{"formula": "aqueous [Ni(HPO4)(H2O)5]", "case": "octahedral, triplet, ligand bound by 1 phosphoryl O, protonated at phosphoryl O; ligand, in any protonation state: phosphate", "xc": "B3LYP-D4/C-PCM with no outer waters", "largest harmonic wavenumber [1/cm]": 3822}
{"formula": "F-terminated α-Al2O3(0001) (15.3 F/nm²)", "case": "ligand transfer F* + SiCl3(CH3) → Cl* + SiFCl2(CH3), which hands Cl to a top Al atom (originally bonded to 3 O and 3 F), surface unit cell of 1.37 nm²", "xc": "RPBE//r2SCAN+rVV10", "remark": "r2SCAN+rVV10 missed its lab check on barriers; a higher saddle may lie on the way; a surface atom is also pulled from its site", "energy barrier from the adsorbed state [eV]": 2.40, "ETS relative to the separated reactants [eV]": 2.58, "reverse activation energy from the adsorbed products [eV]": 0.87, "overall barrier including desorption (largest rise from any state to a later one) [eV]": 2.58}
{"formula": "4H-SiC", "case": "Na at an interstitial site", "xc": "r²SCAN", "sodium Bader net charge at a total defect charge of +1 [e]": 0.75}
{"formula": "amorphous Si3N4 with 4.3 NH2 and 4.3 NH per nm²", "case": "reaction N-H* + Ru(tmm)(CO)3 → N-Ru(CO)3(tmm·H)* (Ru(tmm)(CO)3 = tricarbonyl(trimethylenemethane)ruthenium) at a full inhibitor layer of pivalic acid (bound by tBuCOOH + NH2* → C5H9O2* + NH3; 3.4 per nm²), less one molecule per cell,, 1.16 nm² cell, gas at 10 Pa", "xc": "transition-state theory on HSE06-D3(BJ)//r2SCAN+rVV10", "remark": "not checked against measurements; from a constrained structure, not a true saddle; its edge-sharing tetrahedra may be unusually reactive; one patch of a glass that a learned potential made; the product can fall back, so it assumes a further step that takes 1 s; the slab has a lower form; with estimated vibrations", "log10 of the net turnover frequency in s⁻¹ at 150 °C, neglecting competing reactions": -28.3, "log10 of the net turnover frequency in s⁻¹ at 250 °C, neglecting competing reactions": -25.5, "log10 of the net turnover frequency in s⁻¹ at 350 °C, neglecting competing reactions": -23.6}
{"formula": "t-ZrO2", "case": "Ru dopant on a Zr site, each chemical potential set to the energy per atom of the pure element", "xc": "r2SCAN with HSE06 band edges", "remark": "not checked against measurements", "defect formation energy at mid-gap [eV]": 9.25, "most stable charge state with the Fermi level at midgap [e]": 0.00}
{"formula": "In4AsP3", "sg": "P-43m", "case": "interstitial N, an ordered alloy", "xc": "r2SCAN+rVV10 with HSE06 band edges", "remark": "a lower state may be missing", "maximum stable charge state [e]": 1, "minimum stable charge state [e]": 0.00}
{"formula": "the gas-phase dissociative electron attachment e⁻ + ZnCp2 → ZnCp⁻ + Cp", "xc": "r2SCAN-D4//ωB97X-D3(BJ)", "remark": "not checked against measurements", "thermochemical threshold at 0 K [eV]": 0.66}
{"formula": "wurtzite GaN", "case": "vacant N site, charge +2, spin 1/2, about C3v symmetry, nucleus: Ga with 4 N at 1.94 to 1.95 Å, 3.25 Å from the atom with the most spin", "xc": "r2SCAN on HSE06 geometries", "remark": "this charge is never the stable one", "⁶⁹Ga quadrupole coupling constant [MHz]": -4.44, "Voronoi spin population of the atom [electrons]": 0.002}
{"formula": "Co(0001) at a terrace loading of 4.8 F/nm²", "case": "etch step *CoF + *F → CoF2(g) (the Co is an adatom, and takes F from the terrace), surface unit cell of 0.84 nm²", "xc": "r2SCAN+rVV10", "remark": "not checked against measurements; the open-shell product is less sure", "overall barrier including desorption (largest rise from any state to a later one) [eV]": 2.84}
{"formula": "C2H6_ad → 2 CH3_ad on Ni(111)", "xc": "optB88-vdW//rev-vdW-DF2", "remark": "the same calculation in rev-vdW-DF2 missed its lab check", "forward activation barrier from the adsorbed reactant [eV]": 2.21, "transition-state energy relative to the gas-phase reactant [eV]": 1.91}
{"formula": "ZnMe2 adsorbed on amorphous HfO2 with 6.7 OH per nm²", "case": "molecularly adsorbed at 0.84 per nm²", "xc": "r2SCAN+rVV10", "remark": "one small patch, and a learned potential made the glass", "net Bader charge of the adsorbate [e]": -0.05, "vacuum level shift upon adsorption [eV]": 0.38}
{"formula": "the reaction Al(CH2CHCH2)I* → Al(CH2CHCH2)* + I* on Al/Ni-terminated NiAl(110)", "xc": "RPBE//rev-vdW-DF2", "remark": "only an estimate, as no saddle converged", "forward activation barrier from the adsorbed reactant [eV]": 0.07}
{"formula": "iPrOH adsorbed on α-cristobalite SiO2(101) with 4.9 Si-CH3 per nm²", "case": "molecularly adsorbed at 0.61 per nm²", "xc": "r2SCAN+rVV10", "distortion energy of the surface on adsorption [eV]": 0.04, "adsorbate distortion energy [eV]": 0.01, "interaction energy between the deformed adsorbate and the deformed surface [eV]": -0.50, "Ec^nl contribution to E_ads [eV]": -0.24}
{"formula": "Cu(111) at a terrace loading of 4.6 F/nm²", "case": "etch step *CuF + *F → CuF2(g) (the Cu is an adatom, and takes F from the terrace), surface unit cell of 0.88 nm²", "xc": "r2SCAN+rVV10", "zero-point energy correction to the activation barrier, measured from the initial state of the path [eV]": -0.02}
{"formula": "amorphous InGaZnO_x (In/Ga/Zn molar ratio 2/2/1)", "case": "O atom (bonded to 1 In, 1 Ga and 1 Zn at 1.84 to 2.05 Å) (the higher in coupling of 2 such), melt-quench model no. 6, without defects", "xc": "r2SCAN with semicore states", "remark": "such values missed their lab check; a learned potential made the glass", "NQCC C_Q for ¹⁷O [MHz]": 5.44}
{"formula": "amorphous In-Ga-Zn oxide (In:Ga:Zn = 1:3:6)", "case": "Zn atom (neighbours O at 1.91, 1.98, 2.00 and 2.09 Å; nearest metal Ga at 2.76 Å; 3.48 Å from the defect) at interstitial H (charge 0; as H on metal; nearest metals Zn at 1.8 Å, Zn at 1.8 Å, Ga at 2.4 Å, Ga at 2.7 Å and Zn at 3.0 Å)", "xc": "LAK on r2SCAN geometries", "remark": "a learned potential made the glass; the structure isn't a minimum in HSE06; this form is never the stable one in HSE06", "spin-up minus spin-down s-electron count in the atomic PAW sphere [electrons]": -0.002, "spin-up minus spin-down p occupancy of the atom's PAW sphere [electrons]": -0.001, "d spin density integrated over the atom's PAW sphere [electrons]": 0.004}
{"formula": "gaseous Ru(allyl)Br⁺", "case": "cation of: (allyl)bromoruthenium", "xc": "ωB97M-V//ωB97X-D3(BJ)", "remark": "a ground state's spin is unsure", "spin multiplicity of the ground state": 4}
{"formula": "reaction Ir(EtCp)(chd)* → Ir(cyclo[C(CHCH3)CHCHCHCH])(chd)* + H* on Ir(111) precovered with 7.4 O per nm²", "case": "1.61 nm² cell, chd: 1,3-cyclohexadiene", "xc": "harmonic transition-state theory on RPBE//rev-vdW-DF2", "remark": "includes a transfer of charge that depends on the cell, and is probably overstated; an adsorbed state may be short-lived; the barrier may be too high, as the path starts above the reactants' lowest state; may be too fast, as any rise to the separated fragments isn't counted; the reactant is unbound in this method, so this means little", "log10 of the rate constant of the forward reaction in s⁻¹ at 200 °C": -4.5, "log10 of the rate constant of the forward reaction in s⁻¹ at 300 °C": -1.6, "log10 of the rate constant of the forward reaction in s⁻¹ at 400 °C": 0.4}
{"formula": "amorphous In-Ga-Zn oxide (In:Ga:Zn = 1:4:1)", "case": "Ga atom (bonded to 4 O; 3.36 Å from the defect) at interstitial H (charge -1; as H on metal; nearest metals Ga at 1.6 Å, Ga at 2.5 Å, In at 2.7 Å, Ga at 2.9 Å and Ga at 3.4 Å)", "xc": "r²SCAN", "remark": "such values missed their lab check; a learned potential made the glass; usually not the lowest form at this charge", "⁷¹Ga C_Q [MHz]": -14.5, "electric field gradient asymmetry parameter": 0.58}
{"formula": "B at the (114)[1-10] Σ9 STGB of bcc W", "case": "1.17 at/nm² of solute", "xc": "RPBE", "remark": "the same calculation in r2SCAN missed its lab check", "strongest-binding-site segregation energy, relative to the most stable site in bulk W (negative if bound) [eV]": -3.87}
{"formula": "w-AlN", "case": "vacancy-O pair (Va(N)–O(N)), charge state +1, total spin 1/2, point group approx. Cs", "xc": "PBEsol on HSE06 geometries", "total aluminum spin population [electrons]": 0.69, "total nitrogen spin population [electrons]": 0.24, "total oxygen spin population [electrons]": 0.07}
{"formula": "STHs (O-O peroxide defect, q = +2) in a-In-Zn-O (In/Zn = 1/5)", "case": "on atoms within a few Å of an O site at the top of the valence band, originally bonded to Zn at 1.90 Å, Zn at 1.98 Å, Zn at 1.98 Å, Zn at 2.18 Å, Zn at 2.29 Å", "xc": "HSE06 (relaxed in HSE06)", "remark": "a learned potential made the glass; not checked against measurements, and a related check on crystals missed; one site in one model", "effective U of the defect [eV]": -0.52}
{"formula": "pair of neutral He and Mg atoms in vacuum", "case": "lowest state identified, atoms colliding head-on, vs. initial relative kinetic energy", "xc": "scalar-relativistic PBE0", "remark": "not checked against measurements", "closest-approach distance at 1 eV [Å]": 1.814, "closest-approach distance at 3 eV [Å]": 1.360, "closest-approach distance at 10 eV [Å]": 1.022, "closest-approach distance at 30 eV [Å]": 0.767, "closest-approach distance at 100 eV [Å]": 0.4959, "closest-approach distance at 300 eV [Å]": 0.2863}
{"formula": "GaSb", "sg": "F-43m, #216", "case": "perfect a/2⟨110⟩ edge dislocation with a ⟨110⟩ line on {001}, Burgers vector 1/2⟨110⟩, line along ⟨110⟩, glide plane (001), core structure: 5/7 ring, dipole array with cores 22 Å apart", "xc": "r²SCAN", "remark": "not checked against measurements; the cell has little or no gap, so it may not be converged; the crystal between the cell's cores is strongly sheared", "lower end of the bond-angle range at the Sb core [deg]": 93, "upper limit of the bond-angle range at the Sb core [deg]": 127}
{"formula": "F atom elimination from TiF4(PH3) upon gas-phase electron capture to leave the TiF3(PH3)⁻ anion", "xc": "r2SCAN-D4//ωB97X-D3(BJ)", "remark": "not checked against measurements", "thermochemical threshold at 0 K [eV]": 4.95}
{"formula": "the gas-phase reaction Si(NH2)2(NMe2)2 → Si(NH2)2(NMe2) + NMe2", "xc": "a collision-limit estimate on r2SCAN-D4//PBE0-D3(BJ)", "remark": "not checked against measurements", "log10 of the upper-bound first-order rate constant (s⁻¹) in the high-pressure limit at 200 °C": -20.2, "log10 of the upper-bound first-order rate constant (s⁻¹) in the high-pressure limit at 300 °C": -13.1, "log10 of the upper-bound first-order rate constant (s⁻¹) in the high-pressure limit at 400 °C": -8.0}
{"formula": "amorphous InGaZnO_x (In/Ga/Zn molar ratio 2/1/2)", "case": "O atom (bonded to 1 In and 3 Zn; 3.04 Å from the defect) at interstitial H (charge -1; as a hydroxyl; nearest metals Zn at 2.3 Å, In at 2.5 Å, Zn at 2.5 Å, In at 2.6 Å and Ga at 2.7 Å)", "xc": "r²SCAN", "remark": "such values missed their lab check; a learned potential made the glass; it may ionize in a larger cell; metals trap two of the electrons, and in HSE06 such forms are almost never as stable as charge +1; includes a lasting rearrangement of the glass", "NQCC C_Q for ¹⁷O [MHz]": 1.68, "electric field gradient asymmetry parameter": 0.67}
{"formula": "the gas-phase reaction MoCpMe(CO)3 + NH3 → MoCp(NH2)(CO)3 + CH4", "xc": "r2SCAN-D4//PBE0-D3(BJ)", "remark": "not checked against measurements", "enthalpy of reaction at 298 K [kJ mol⁻¹]": -13.3}
{"formula": "gaseous Mn(CO)5", "case": "name: pentacarbonylmanganese", "xc": "r2SCAN-D4//ωB97X-D3(BJ)", "remark": "not checked against measurements; the double hybrid and the other functionals disagree", "electron affinity at the fixed neutral geometry [eV]": 2.14, "AEA [eV]": 2.76, "E(neutral) − E(anion) at the anion's equilibrium geometry [eV]": 3.29}
{"formula": "amorphous SiOCN with 11% H (modelled as Si40O40N18C10H14)", "case": "one CO molecule", "xc": "r2SCAN+rVV10", "remark": "not checked against measurements; the glass is a bond-switching model; for the intact gas, which may also react with the glass; in some cells the barrier is only a lower bound for its path", "median permeation activation energy EP (5 cells, maximum along the most favorable pathway through the glass, measured from the free gas) [eV]": 0.66, "median ZPE-corrected permeation barrier over 5 cells, from the free gas to the highest point of the easiest path through the amorphous network [eV]": 0.71, "median diffusion barrier over 5 cells (highest point on the lowest-barrier path through the glass, relative to the lowest-energy site) [eV]": 1.01, "zero-point-corrected migration barrier (maximum along the most favorable pathway through the glass, referenced to the deepest site, median of 5 simulation cells) [eV]": 1.04}
{"formula": "TiSi2", "sg": "Fddd, #70", "case": "Pd dopant on a Ti site, Δμi ≤ 0 and vacancy E_f ≥ 0 as the only bounds on the rich limits, no limits from other compounds", "xc": "r²SCAN", "remark": "not checked against measurements", "solution energy of Pd under Ti-rich conditions, relative to bulk Pd [eV]": 1.70, "solution energy of Pd under Si-rich conditions, relative to bulk Pd [eV]": 0.11}
{"formula": "rutile SnO2", "sg": "P42/mnm", "case": "Na on Sn's site, charge -3, no free-carrier scattering, 1e20 defects/cm³, 300 K, relaxation-time approximation", "xc": "r2SCAN + T-matrix and Boltzmann transport", "remark": "this method missed its lab check on dopants that give free carriers; the defect's scattering is probably a little low; the change in the bonds probably reaches beyond the atoms calculated", "phonon frequency at 50% cumulative lattice thermal conductivity [THz]": 2.4, "phonon MFP Λ at κ_cum/κL = 50% [nm]": 88}